Simulation summary

With RPBE + transition-state theory with r²SCAN vibrations, we obtain for PdAl (P213) (0.2 at.% excess Al) (remark: the same calculation in r2SCAN missed its lab check on diffusion in compounds) a local Arrhenius slope at 300 °C, as an activation energy, of the net-transport (not tracer) diffusivity of Pd of 2.51 eV, a log10 D_Pd (cm²/s) at 100 °C, net transport, not tracer of -35.8, a log10 D_Pd (cm²/s) at 300 °C, net transport, not tracer of -23.9 and a log10 D_Pd (cm²/s) at 400 °C, net transport, not tracer of -20.7.